First-principles data

At the optB88-vdW level, the trigonal Hf2CN4 (11-20) surface (P-3m1, No. 164) (8.8 Å thin film) shows a surface energy γ of 1.6 J/m2. At the DFT-PBEsol level, Bi substituting for Sb (site 1 of 2) in cubic MnCoSb (Fm-3m, No. 225) (1 of 8 replaced) shows a D(E) averaged from about 0.4 eV below to about 0.4 eV above E_F of 0.476 states/eV per atom, a spin polarization near E_F of 16.06 %, a total spin magnetic moment of the cell of 29.99 μB and a highest spin magnetic moment among all atomic sites of 3.535 μB. According to DFT-HSE06, Sb substituting for Sn in Sc6PtSn2 (P31m) (1 in 12) has a D(E) averaged from about 0.4 eV below to about 0.4 eV above E_F of 0.790 states/eV per atom. At the SevenNet-0 (machine-learned potential) level, Zn substituting for Ga (site 3 of 5) in orthorhombic InGa5As4Sb2 (Pmm2, No. 25) (1 of 10 replaced) shows a substitutional energy of 0.1 eV. At the DFT-r2SCAN level, a neutral O interstitial in Cd5S2Se3 (C2) (40-atom cell, from the pure elements) shows a defect formation energy of 0.1 eV. According to DFT-r2SCAN, Pb substituting for In in trigonal In2Ga4As3Sb3 (P31m, No. 157) (1 of 6 replaced) has a calculated energy gap between occupied and unoccupied states of 0.000 eV. According to DFT-PBEsol, the (110) surface of GdAu2In (Fm-3m) (7.3 Å film) has a D(E) averaged from about 0.2 eV below to about 0.2 eV above E_F of 0.783 states/eV per atom, a spin polarization near E_F of -27.18 % and a highest spin magnetic moment among all atomic sites of 6.960 μB. According to r2SCAN+rVV10, trigonal ordered W0.75Mo0.25SSe0.5Te0.5 (P3m1, No. 156) has a unit-cell parameter a of 3.286 angstrom and a lattice constant c of 26.18 angstrom.